compound	case	method	remark	minimum formation energy among the sites for charge +2 [eV]
V_O in a-InGaZnO4 (cooling rate 3 K/ps)	structure 8, 168 atoms per cell, EF = EC, μ = ½E(O2)	HSE06	a learned potential made the glass; not checked against measurements; corrected for the glass's own relaxation	2.09